Q: What does HSE give for aluminum-site niobium in cubic ordered In₀.₂₅Al₀.₇₅As [P4̄3m, #215] (ordered alloy)?
A: The closest niobium–arsenic distance, charge state -1 is 2.57 Å and the Nb off-site displacement, q = -1 is 0.02 Å.